Computed values

Task: estimate the BEEF-vdW result for VNi2Ga (space group P21/m).
Answer: density of states within about 0.2 eV of the Fermi energy 0.774 states/eV per atom

Q: What does WC give for Al6Ga2Mn (space group P-62m) (remark: doubtful)?
A: The density of states within about 0.2 eV of the Fermi energy is 0.320 states/eV per atom.

Task: estimate the MGGAC result for Cd2SeTe (space group Pmmn).
Answer: density of states within about 0.2 eV of the Fermi energy 0.084 states/eV per atom

Task: estimate the PBEsol result for Al8W (space group I4/mmm) (+2% (001) biaxial strain).
Answer: density of states within about 0.2 eV of the Fermi energy 0.475 states/eV per atom, elastic strain energy 5.710 meV/atom and average in-plane stress (σ_xx + σ_yy)/2 (tensile > 0) 2.635 GPa